Simulation summary

| Compound | Space group | Method | Result |
|---|---|---|---|
| Y3Cu8Zn | #160 | DFT-r2SCAN | yttrium 4d density of states at the Fermi energy per eV per yttrium atom 1.16; copper 3d density of states at the Fermi energy per eV per copper atom 0.17; zinc 3d density of states at the Fermi energy per eV per zinc atom 0.008 |
| Th3Au4 | R-3 | DFT-r2SCAN | mean net atomic charge of Th from Bader analysis 1.83 e; mean net atomic charge of Au from Bader analysis -1.37 e |